{"compound": "an N vacancy with added 2 H near the interface of Si3N4 on Si(001)", "system": "0.1 Å into the Si from interface 1", "method": "HSE06", "remark": "one site in one model; not checked against measurements", "binding energy (positive if bound) relative to 2 separate atoms of interstitial H 4.3 Å into the amorphous Si3N4 (Fermi level at the VBM of Si) [eV]": 0.47, "binding energy (positive if bound) relative to 2 separate atoms of interstitial H 4.3 Å into the amorphous Si3N4 (Fermi level at mid-gap of Si) [eV]": 1.46, "binding energy (positive if bound) relative to 2 separate atoms of interstitial H 4.3 Å into the amorphous Si3N4 (Fermi level at the CBM of Si) [eV]": 2.26}